Simulation summary

compound & case & theory & remark & ΔE$_{rxn}$ (species adsorbed separately) [eV] \\
\hline
the reaction HCHO* → CH2* + O* on Rh(111) precovered with 6.0 Cl per nm² & 1.01 nm² cell & r²SCAN+rVV10//rev-vdW-DF2 & not checked against measurements; the slab's lower magnetic state isn't used & 0.11 \\
the reaction HCHO* → HCO* + H* on Mo(110) precovered with 2.3 (EtCp) per nm² & 1.75 nm² cell & optB88-vdW//rev-vdW-DF2 & not checked against measurements & -0.34 \\
reaction Al(hfac)(CH3)* → Al(CH3)* + hfac* on Al/Cu-terminated θ-CuAl2(101) & hfac: hexafluoroacetylacetonate & r²SCAN+rVV10//rev-vdW-DF2 & this method puts whole depositions too far uphill; the surface itself rearranges & 0.87 \\
elementary step Al(CH$_3$O)(CH$_3$)$_2$* → Al(CH$_3$O)(CH$_3$)* + CH$_3$* on the Al-terminated D0₂₃-ZrAl$_3$(110) slab & - & optB88-vdW//rev-vdW-DF2 & this method puts whole depositions too far uphill & -0.10 \\
bimolecular surface step between Ir(acac)* and H* on Ir(100) that yields Ir* + Hacac* & Hacac: acetylacetone (enol), acac: acetylacetonate & RPBE//rev-vdW-DF2 & this method puts whole depositions too far uphill & 0.17 \\